DFT results

MgBeGe2P4 (I-4, no. 82) by DFT-HSE06 (remark: doubtful: it includes the strain energy of another functional's geometry) → formation enthalpy -0.3 eV/atom
HfNi5 (Cmmm, no. 65) by DFT-PBEsol → formation enthalpy -0.3 eV/atom
Ta2NbB6 (P6/mmm, no. 191) by DFT-r2SCAN → formation enthalpy -0.7 eV/atom
TaW2Ga (P4/mmm, no. 123) by MS-PBEl → formation enthalpy 0.1 eV/atom
Sb2AlAs3 (P-3m1, no. 164) by DFT-HSE06 (remark: doubtful: it includes the strain energy of another functional's geometry) → formation enthalpy 0.0 eV/atom
CdTi4SnC2 (P-6m2, no. 187) by DFT-r2SCAN → formation enthalpy -0.8 eV/atom
Hf4AgCu (P4/mmm, no. 123) by DFT-HSE06 → formation enthalpy -0.1 eV/atom
ordered BaLuAgSe0.5S2.5 (Cm, no. 8) by MACE-MPA-0 (machine-learned potential) → formation enthalpy -1.6 eV/atom
NaBeAs (P6_3/mmc, no. 194) by DFT-r2SCAN → formation enthalpy -0.5 eV/atom
HfTi4Mn (C2/m, no. 12) by DFT-HSE06 → formation enthalpy 0.2 eV/atom
Ti2In (Cmcm, no. 63) by optB88-vdW → formation enthalpy -0.1 eV/atom
NbPd2Pt (P4/mmm, no. 123) by MACE-MPA-0 (machine-learned potential) → formation enthalpy -0.4 eV/atom
Ti3Ru2Zn (P4/mmm, no. 123) by N12 → formation enthalpy -0.5 eV/atom
MgCdZn4Te6 (P3m1, no. 156) by MS0 (remark: doubtful: it includes the strain energy of another functional's geometry) → formation enthalpy -0.5 eV/atom
W2GaC (R3m, no. 160) by RPA@r²SCAN → formation enthalpy 0.1 eV/atom
ZrMoN (P31m, no. 157) by revTPSS (remark: doubtful: it includes the strain energy of another functional's geometry) → formation enthalpy -0.9 eV/atom
SrLaZn3In (P3m1) by MACE-MPA-0 (machine-learned potential) → formation enthalpy -0.4 eV/atom
BaAu2ZnGa (I-4m2, no. 119) by r²SCAN+D3(BJ) (remark: doubtful: it includes the strain energy of another functional's geometry) → formation enthalpy -0.6 eV/atom
ordered Al0.25In0.5Ga0.25Te0.5Se0.25S0.25 (Cm, no. 8) by PET-OMat-S+D3(BJ) (machine-learned potential) → formation enthalpy -0.4 eV/atom
YSc2InN4 (Cmmm, no. 65) by WC → formation enthalpy -1.4 eV/atom
ScVN2 (R-3m) by DFT-PBEsol → formation enthalpy -1.6 eV/atom
Na3Ag3Sb2 (R-3m, no. 166) by PET-OMat-S (machine-learned potential) → formation enthalpy -0.3 eV/atom
Na2AsH (I4mm, no. 107) by MS2 → formation enthalpy -0.4 eV/atom
BaPtF6 (R-3m, no. 166) by DFT (LDA) → formation enthalpy -2.9 eV/atom
fluorite-type SrF2 by RPA@r²SCAN → formation enthalpy -4.2 eV/atom [experimental value: formation enthalpy = -1215 kJ/mol (298 K)]
FrRuCl2F4 (P-1, no. 2) by DFT-r2SCAN (remark: not the ground state) → formation enthalpy -2.0 eV/atom
P2Te2O7 (C2/m, no. 12) by DFT-PBEsol → formation enthalpy -1.1 eV/atom
Au2AgSn (P4/mmm, no. 123) by DFT-r2SCAN → formation enthalpy 0.0 eV/atom
ScTaTiFe3 (I4/mmm, no. 139) by r²SCAN+rVV10 → formation enthalpy -0.1 eV/atom
Ti3SnC (Pm-3m, no. 221) by DFT-r2SCAN → formation enthalpy -0.7 eV/atom
PtNiSi (P4/nmm, no. 129) by r²SCAN+rVV10 → formation enthalpy -0.7 eV/atom
CsIrS2 (P-3m1) by DFT-PBEsol → formation enthalpy -0.7 eV/atom